TiN(110)/FE-Hf0.5Zr0.5O2(001) (Pca2_1)/TiN(110) junction at zero bias (short circuit), 8 cation planes thick, ordered alloy, rock-salt TiN strained to fit the film, abrupt single-domain model, polarization counted from cubic fluorite, at the interface that the polarization points away from by r2SCAN+rVV10 (remark: not checked against measurements; the film reconstructed here) -> Hf(film)–Ti(electrode) contacts per unit interface area 10.1 per nm², minimum Hf(film)–Ti(electrode) interatomic distance d_min 2.86 Å, ⟨d⟩ of Hf(film)–Ti(electrode) contacts 3.38 Å